Computed values

(211)-oriented Ir1 Zn1 surface (Pm-3m)
functional: r²SCAN
work function: 4.94 eV

(01-18)-oriented Na1 P4 Zr3 surface (R-3m)
functional: r²SCAN
work function: 4.23 eV

(110)-oriented half-Heusler MgPtSb surface (F-43m)
functional: r²SCAN+rVV10
work function: 4.47 eV

(001)-oriented Ba2 Ca1 Sc1 Si2 surface (P-4m2)
functional: PBE
work function: 1.92 eV

(101)-oriented Al2 Ir2 La1 surface (P4/nmm)
functional: PBE
work function: 3.33 eV

(0001)-oriented Al1 Cu1 Ga1 surface (R-3m)
functional: r²SCAN
work function: 4.52 eV

PdTlPb (Fmmm), (001) surface
functional: r²SCAN
work function: 3.83 eV

YPd (Cmcm), (111) surface
functional: r²SCAN
work function: 3.35 eV